According to rev-vdW-DF2, the (11-20) surface of ScAuGe (P63mc) (8.6 Å film) has an electron affinity of 4.28 eV.
At the r2SCAN+rVV10 level, a (110) slab of full-Heusler SnMnNi2 (6.3 Å thick layer) shows a density of states within about 0.2 eV of the Fermi level of 0.493 states/eV per atom, a spin polarisation near the Fermi level of -15.57 % and a largest spin moment on one atom of 4.035 μB.
At the DFT-PBE level, a (010) slab of CdSb-type ZnAs (7.3 Å thick layer) shows a surface energy of 0.47 J/m2.
At the DFT-PBEsol level, ScLaBe2O5 (Cc, No. 9) shows a volume of 10.9 Å³/atom.
At the PBE0@PBE level, a (110) slab of CaSO4 (F-43m, No. 216) (6.0 Å thick layer) shows an electron affinity of 1.54 eV.
At the PET-MAD-S 1.6 (machine-learned potential) level, the (11-20) surface of Ga2NAs (P3m1) (3.6 Å film) shows a surface energy of 0.11 J/m2.
According to DFT-PBE, ordered ScGa0.5Al0.5 (Cmmm, No. 65) has a density of states within about 0.4 eV of the Fermi level of 0.663 states/eV per atom.
At the DFT-PBE level, a (110) film of BaS (about 11 Å thick, with Ca for the outermost Ba) shows a calculated band gap of 1.42 eV.
According to DFT-PBEsol, InLiTe2 (P3m1, No. 156) (remark: without LO-TO splitting) has a highest zone-center phonon frequency of 371 cm-1.
According to DFT (LDA), a (11-20) slab of L11 CuPt (9.6 Å thick layer) (remark: doubtful: it includes the strain energy of another functional's geometry) has a surface energy of 2.65 J/m2.
Measurements on NbN (phase not stated) find a work function of 3.92 eV. According to DFT-PBE, the (11-20) surface of WC-type NbN (P-6m2) (7.4 Å film) has a work function of 4.07 eV.
According to DFT-r2SCAN, zirconium at the hafnium position (Zr_Hf) (site 1 of 2) in WHf4C5 (R-3m, No. 166) (1/12 substitution) has a density of states within about 0.4 eV of the Fermi level of 0.166 states/eV per atom.
At the DFT-PBEsol level, In2Sc3AlN6 (Cm) shows a mean electron effective mass of 0.30 m_e.
At the DFT-PBE level, the (100) surface of Pt2GeSi (Pmn21) (5.4 Å film) shows a density of states within about 0.2 eV of the Fermi level of 0.455 states/eV per atom.
According to AM05, oxygen at the nitrogen position (O_N) (next to 3 Hf and 3 Zr) in Zr2HfCN2 (P3m1, No. 156) (1/8 substitution) (remark: doubtful: it includes the strain energy of another functional's geometry) has a substitution energy of -1.18 eV.
According to DFT-PBE, GaAl4P5 (I-4m2) (remark: without LO-TO splitting) has a highest zone-center phonon frequency of 467 cm-1.
According to MACE-MPA-0 (machine-learned potential), neutral carbon on the nitrogen site (C_N) (site 2 of 2) in Ti4CN3 (P4/mmm, No. 123) (32-atom supercell, elemental reference states) has a formation energy of 1.69 eV.
According to DFT-PBEsol, a (001) slab of NiPdGe (P4/nmm, No. 129) (6.2 Å thick layer) has a work function of 4.49 eV.
At the PBE+D3(BJ) level, a neutral vacancy on the selenium sublattice (V_Se) in sudovikovite (PtSe2) (in-plane strain: +1.6% biaxial, plane: (0001), cell size: 27 atoms, μ_Pt at the Pt-rich limit) (remark: doubtful) shows a formation energy of 1.88 eV.
At the DFT-PBEsol level, WGeSi (Cm, No. 8) shows a formation energy of -0.22 eV/atom.
According to PW91, a (110) slab of GaScAlN3 (I4mm, No. 107) (6.5 Å thick layer) has an ionization energy of 4.25 eV.
At the DFT-PBE level, niobium at the titanium position (Nb_Ti) in NiTiSi2 (P4/mmm, No. 123) (1/8 substitution) (remark: doubtful: it includes the strain energy of another functional's geometry) shows a substitution energy of 0.57 eV.
At the PBE0@PBE level, anti-Ruddlesden–Popper Bi2Ca4O shows a calculated band gap of 2.26 eV.
At the DFT-PBE level, a (110) slab of B2 CsI (9.9 Å thick layer) shows a surface energy of 0.11 J/m2.